First-principles data

compound	symmetry	system	theory	result
WTa2Hf3N6	P3m1	-3% uniaxial strain along [11-20]	r2SCAN	density of electronic states g(E) within roughly 0.4 eV on either side of the Fermi level 0.280 states/eV per atom; energy relative to the unstrained structure 15.24 meV/atom; uniaxial stress (tension positive) -15.52 GPa
Al3Ni2Ru4Ti2Si	I4mm	-3% biaxial strain in the (001) plane	PBEsol	density of electronic states g(E) within roughly 0.4 eV on either side of the Fermi level 0.490 states/eV per atom; energy relative to the unstrained structure 33.18 meV/atom; avg. in-plane stress (+ = tension) -13.73 GPa
VSiC2	P3m1	-1% uniaxial strain along [11-20]	r²SCAN+D3(BJ)-ATM	density of electronic states g(E) within roughly 0.4 eV on either side of the Fermi level 0.349 states/eV per atom
Ni3Pt	I4/mmm	spins alternating (100) planes	LDA	density of electronic states g(E) within roughly 0.4 eV on either side of the Fermi level 2.095 states/eV per atom; maximum spin magnetic moment on a single atom 0.000 Bohr magnetons
Nb2CoIrNi8	P-4m2	+1.6% uniaxial strain along [100]	optPBE-vdW	density of electronic states g(E) within roughly 0.4 eV on either side of the Fermi level 1.058 states/eV per atom; spin polarization around the Fermi energy -25.22 %; maximum spin magnetic moment on a single atom 1.439 Bohr magnetons
Bi2In2Sb2Te9	C2/m	-	SCAN+rVV10	density of electronic states g(E) within roughly 0.4 eV on either side of the Fermi level 0.168 states/eV per atom
GaIn2As3	C2/m	-2% biaxial strain in the (001) plane	vdW-DF-cx	density of electronic states g(E) within roughly 0.4 eV on either side of the Fermi level 0.314 states/eV per atom
Cu3CoMg2O6	Pm	spins parallel	r2SCAN	density of electronic states g(E) within roughly 0.4 eV on either side of the Fermi level 0.345 states/eV per atom; spin polarization around the Fermi energy 4.81 %; maximum spin magnetic moment on a single atom 2.397 Bohr magnetons
Bi4SeS	P-3m1	-	r2SCAN	density of electronic states g(E) within roughly 0.4 eV on either side of the Fermi level 0.452 states/eV per atom
Tl2Zn4NbTa	P4/mmm	-	PBEsol	density of electronic states g(E) within roughly 0.4 eV on either side of the Fermi level 0.312 states/eV per atom
NbW3S5Te3	P3m1	+3% biaxial strain in the (0001) plane, other dimensions held	TM	density of electronic states g(E) within roughly 0.4 eV on either side of the Fermi level 0.258 states/eV per atom
Tl2BiO5	C2/c	-0.75% uniaxial strain along [100]	r2SCAN	density of electronic states g(E) within roughly 0.4 eV on either side of the Fermi level 0.191 states/eV per atom; energy relative to the unstrained structure 0.144 meV/atom; uniaxial stress (tension positive) -0.344 GPa